BiMnSe$_2$ (space group R-3m) / r²SCAN+rVV10 / mean Bader charge (Bi): 0.39 e / mean Bader charge (Mn): 1.18 e / mean Bader charge (Se): -0.79 e
MgV$_2$O$_2$F$_6$ (space group P1) / r²SCAN+U / mean Bader charge (Mg): 1.80 e / mean Bader charge (V): 2.30 e / mean Bader charge (O): -0.91 e / mean Bader charge (F): -0.76 e
Cu$_3$Cr$_8$SnS$_{16}$ (space group R3m) / r2SCAN / mean Bader charge (Cu): 0.62 e / mean Bader charge (Cr): 1.40 e / mean Bader charge (Sn): 1.58 e / mean Bader charge (S): -0.91 e
Sr$_2$Au$_6$SnSi (space group Pmmn) / r2SCAN / mean Bader charge (Sr): 1.51 e / mean Bader charge (Au): -0.76 e / mean Bader charge (Sn): 0.54 e / mean Bader charge (Si): 1.03 e